HSE06+BSE gives SrTa2O6 (P-31m) a binding energy of the lowest direct exciton of 1.112 eV, an energy of the lowest bright exciton of 4.459 eV and a refractive index at 589 nm with excitons of 2.169. HSE06+BSE predicts that scheelite-type YVO4 (I41/a) has a binding energy of the lowest direct exciton of 1.272 eV, an energy of the lowest bright exciton of 3.499 eV and a refractive index at 589 nm with excitons of 2.216. In the lab, YVO4 (I41/amd) shows a refractive index of 1.97 (at 800 nm). HSE06+BSE predicts that KAuO2 (C2/m) has a binding energy of the lowest direct exciton of 2.039 eV. G0W0+BSE gives scheelite-type strontium molybdate a binding energy of the lowest direct exciton of 1.749 eV, an energy of the lowest bright exciton of 4.597 eV and a refractive index at 589 nm with excitons of 1.959. Experimentally, it has a refractive index of 1.94 (scheelite, single crystal).